Simulation summary

SevenNet-l3i5 (machine-learned potential) run on MgHg7O8 (Cm) finished: lowest optical phonon at the zone centre (negative if imaginary) = -25.74 cm⁻¹
HSE run on RbNaRhF6 (P312) finished: lowest optical phonon at the zone centre (negative if imaginary) = 21.09 cm⁻¹
HSE run on VCu7 (Fm-3m) finished: lowest optical phonon at the zone centre (negative if imaginary) = 96.77 cm⁻¹
EAM (force field) run on CoAgAl2 (Fm-3m) finished: lowest optical phonon at the zone centre (negative if imaginary) = 115.1 cm⁻¹
vdW-DF3-opt2 run on TiZrBi (P4/nmm) finished: lowest optical phonon at the zone centre (negative if imaginary) = 33.42 cm⁻¹
BEEF-vdW run on NaHTe (P2_1/m) finished: lowest optical phonon at the zone centre (negative if imaginary) = 48.75 cm⁻¹
GGA-PBEsol run on Li2KAsI6 (R-3) finished: lowest optical phonon at the zone centre (negative if imaginary) = 47.75 cm⁻¹
HSE06+D3(BJ) run on C4H6I2N2Zn (Cmcm) finished: lowest optical phonon at the zone centre (negative if imaginary) = -166.4 cm⁻¹
CHGNet 0.3.0 (machine-learned potential) run on Sr2RuZnO6 (C2/m) finished: lowest optical phonon at the zone centre (negative if imaginary) = 61.93 cm⁻¹
PET-OMat-S (machine-learned potential) run on Mg4CoSTe4 (I-4) finished: lowest optical phonon at the zone centre (negative if imaginary) = 61.50 cm⁻¹
MACE-MPA-0 (machine-learned potential) run on Ru2Co4Ag (R3m) finished: lowest optical phonon at the zone centre (negative if imaginary) = 50.70 cm⁻¹
PET-MAD-S 1.6 (machine-learned potential) run on Ag8In3Au (R3m) finished: lowest optical phonon at the zone centre (negative if imaginary) = -47.49 cm⁻¹
GGA-PBEsol run on LaFe2Ge (P6_3/mmc) finished: lowest optical phonon at the zone centre (negative if imaginary) = 39.71 cm⁻¹
r²SCAN run on NdIr2Cd (Pmma) finished: lowest optical phonon at the zone centre (negative if imaginary) = 39.74 cm⁻¹
GGA-PBEsol run on Ni3GeS4 (Pmm2) finished: lowest optical phonon at the zone centre (negative if imaginary) = 67.32 cm⁻¹
PET-OMat-S (machine-learned potential) run on InAl3N3Sb (Cm) finished: lowest optical phonon at the zone centre (negative if imaginary) = 53.15 cm⁻¹